Simulation summary

crystal	space group	theory	bulk modulus [GPa]
AgCu3Nb2	R-3m	PET-OMat-S (machine-learned potential)	148
ZnHgTe2	R3m	PBE+D3(BJ)	44
MgNi4Si	P-6m2	SevenNet-l3i5 (machine-learned potential)	175
α-magnesium dichloride	-	DFT-LDA	25
HfV3Se8	P1	MACE-MPA-0 (machine-learned potential)	51
MgCaS2	Fd-3m	PET-MAD-S 1.6 (machine-learned potential)	70
Pb3GeSn2	Cm	MACE-MPA-0 (machine-learned potential)	31
CoFe2Ru	P4/mmm	MACE-MPA-0 (machine-learned potential)	194
Sr2SnZrO6	Pmm2	SevenNet-0 (machine-learned potential)	137
SiGe	P63/mmc	SevenNet-l3i5 (machine-learned potential)	88
Ni4HfSc	F-43m	PET-OMat-S (machine-learned potential)	159
Ti2CS2	I4/mmm	PBE+D3(BJ)	67